VMn2Si in P4/mmm, -1.5% biaxial strain in the (001) plane by GGA-PBEsol -> average volume per atom 10.8 Å³ per atom
CrAg5P in P4/mmm, on the lattice of CrPd5P by OFR2 -> D(E) averaged from about 0.2 eV below to about 0.2 eV above EF 0.424 states/eV per atom, near-EF spin polarization 19.57 %, highest spin moment of any atom 3.858 μB
monoclinic Na₅HF₄ in C2/m, #12, +1% (010) biaxial strain, out-of-plane dimension fixed by HSE06+BSE -> binding energy Eb of the lowest-energy direct exciton 1.888 eV, lowest bright exciton energy 4.667 eV, n at 589 nm including e–h interaction 1.526
hexagonal Pt₅Cu in P-6m2, #187 by HSE (remark: doubtful: it includes the strain energy of another functional's geometry) -> formation energy per atom -0.04 eV atom⁻¹
orthorhombic GeSiCSn in I2₁2₁2₁, #24 by HSE -> distance from carbon to the furthest atom in its first coordination sphere 1.931 Å
TaCoSi in R-3m by GGA-PBEsol -> lowest ω_opt(Γ) (< 0 if imaginary) 142.6 1/cm
hexagonal MoRuGe in P-6m2, #187 by r²SCAN -> average volume per atom 14.5 Å³ per atom
orthorhombic B₄P₃As in Amm2, #38 by revTPSS -> calculated band gap 1.01 eV
AgSeO3 in P21/m by SevenNet-0 (machine-learned potential) -> average volume per atom 13.4 Å³ per atom
orthorhombic TiHf₂TaO₈ in C222, #21 by r²SCAN (remark: not the ground state) -> volumetric mass density 7.406 g/cm^3, nearest-neighbor distance averaged over all atoms 2.002 Å, unit cell dimension a 5.600 Å, length of lattice vector b 10.22 Å, unit-cell parameter c 5.594 Å, average nearest-neighbor distance at the 6-coordinate Ta site 1.995 Å
hexagonal YPt₃B₂ in P6/mmm, #191 by r2SCAN+SOC -> formation energy per atom -0.60 eV atom⁻¹
monoclinic TaPtSe₄ in P2/m, #10 by rev-vdW-DF2 -> unit cell dimension a 5.905 Å, length of lattice vector b 3.650 Å, unit-cell parameter c 6.286 Å, volumetric mass density 8.480 g/cm^3, nearest-neighbor distance averaged over all atoms 2.567 Å, interaxial angle β in the conventional cell 90.37 degrees
tetragonal Nb₂Ge in I4/mmm, #139 by MS0 -> formation energy per atom -0.33 eV atom⁻¹
MoNi2 in P6/mmm by EAM (force field) -> G_Hill 48.42 GPa, Young's modulus (Voigt–Reuss–Hill average) 129.2 GPa, elastic stiffness c11 222.5 GPa, elastic stiffness c12 102.7 GPa, elastic stiffness c13 65.64 GPa, elastic stiffness c33 255.9 GPa
Mg2Cd2SSe2Te in Amm2 by B1WC -> calculated lowest direct bandgap 1.915 eV
Ti2FeIr2CuGa2 in P-4m2, -1.5% biaxial strain in the (001) plane by AM05 -> calculated band gap 0.00 eV
monoclinic W₂Ru₄IrPt in C2, #5, ordered C2 structure by HSE -> calculated band gap 0.00 eV
cubic NaAc₂OsSe₆ in Fm-3m, #225 by r²SCAN -> average volume per atom 25.6 Å³ per atom
monoclinic La₂CuP₂O in C2/m, #12, -1% equibiaxial strain in (001) by GGA-PBEsol -> average volume per atom 19.2 Å³ per atom
orthorhombic Sc₄PSeS₂ in Imma, #74, Imma-ordered, unlike-pair fraction 46% by r²SCAN -> D(E) averaged from about 0.4 eV below to about 0.4 eV above EF 0.442 states/eV per atom, total-energy difference E − E(ordered P2/m) -0.691 meV per atom
trigonal Fe₃Co₄Ni₃ in P3m1, #156 by HSE -> net magnetic moment μ 1.88 μB per atom
Co5NiO8 in F-43m by MS0 -> net magnetic moment μ 1.42 μB per atom
orthorhombic HfNbW₂Si₂ in Amm2, #38 by PBEsol+DMFT -> calculated band gap 0.00 eV
tetragonal ScTaRuIn in P4mm, #99, cell parameters taken from ScZrRuIn by SCAN -> D(E) averaged from about 0.2 eV below to about 0.2 eV above EF 1.010 states/eV per atom, Fermi-surface average of vF 2.172 10⁵ m/s